First-principles data

| Formula | Symmetry | Theory | Remark | Result |
|---|---|---|---|---|
| Sr2CaAl2Sb4 | C2/m | r2SCAN+rVV10 | - | C11 67.0 GPa; C12 19.9 GPa; C13 18.1 GPa; C22 82.3 GPa; C23 30.3 GPa; C33 71.1 GPa |
| tetragonal FeNi₂Zn | P4/mmm, tetragonal | r2SCAN | - | C11 263 GPa; C12 98.2 GPa; C13 157 GPa; C33 237 GPa; C44 119 GPa; C66 56.7 GPa |
| tetragonal Ba₂MgAu₃Ge₄ | P4̄m2, tetragonal | r2SCAN | - | C11 108 GPa; C12 41.7 GPa; C13 53.5 GPa; C33 105 GPa; C44 42.9 GPa; C66 29.1 GPa |
| Zr2Mn2Sn | Cmmm | r2SCAN | - | C44 42.5 GPa; C55 54.3 GPa; C66 61.9 GPa |
| monoclinic Sr₅Zn₄ | C2/m, monoclinic | r2SCAN | - | C44 14.2 GPa; C55 12.7 GPa; C66 14.5 GPa; C15 -0.8 GPa; C25 0.7 GPa; C35 -4.4 GPa |
| cubic MgHfPdZn | F4̄3m, cubic | r2SCAN | - | C11 150 GPa; C12 102 GPa; C44 69.2 GPa |
| InGaSnO5 | P2/m | r2SCAN | - | C44 71.1 GPa; C55 54.7 GPa; C66 73.2 GPa; C15 31.2 GPa; C25 -4.5 GPa; C35 0.8 GPa |
| triclinic ZnCo₂SbO₆ | P1, triclinic | r2SCAN+U | - | C11 291 GPa; C12 149 GPa; C13 107 GPa; C22 293 GPa; C23 106 GPa; C33 237 GPa |
| hexagonal KV₃O₆(SeO₃)₂ | P6₃, hexagonal | r2SCAN | - | C11 93.5 GPa; C12 44.3 GPa; C13 9.3 GPa; C33 32.1 GPa; C44 15.4 GPa |
| K2Au2SnS4 | P-1 | r2SCAN+rVV10 | - | C44 16.2 GPa; C55 6.8 GPa; C66 6.7 GPa; C14 3.0 GPa; C15 0.2 GPa; C16 -2.3 GPa |
| rhombohedral RbMo₆Se₇ | R3̄, rhombohedral | r2SCAN | - | C11 38.3 GPa; C12 22.5 GPa; C13 27.3 GPa; C33 115 GPa; C44 21.1 GPa; C14 4.7 GPa |
| Mn2TiSe6 | C2/m | r2SCAN+rVV10 | - | C11 38.0 GPa; C12 17.5 GPa; C13 35.1 GPa; C22 107 GPa; C23 16.1 GPa; C33 54.5 GPa |
| tetragonal Ni₂IrZn₄ | I4/mmm, tetragonal | r2SCAN | - | C11 227 GPa; C12 114 GPa; C13 141 GPa; C33 171 GPa; C44 107 GPa; C66 83.5 GPa |
| orthorhombic ZrTe₃ (zirconium tritelluride) | Cmcm, orthorhombic | r2SCAN+rVV10 | elastically unstable | C44 15.0 GPa; C55 11.2 GPa; C66 -7.3 GPa |
| monoclinic Ag₆ClF₅ | C2/m, monoclinic | r2SCAN | elastically unstable | C46 8.9 GPa |
| Zr4PtSi | P4/mcc | r2SCAN | - | C11 202 GPa; C12 122 GPa; C13 89.5 GPa; C33 228 GPa; C44 53.5 GPa; C66 33.3 GPa |